bare (100) face of TiN, N atom (bonded to 2 C and Zr, and to Ti of the surface; one of 3 alike) of intact adsorbed Zr(NMe2)4, surface coverage 0.86 nm⁻² | r²SCAN ΔSCF on r²SCAN+rVV10 geometries (remark: its lab check passed, but had no case like this) | initial-state part of the N 1s shift (relative to the substrate's own line): 0.70 eV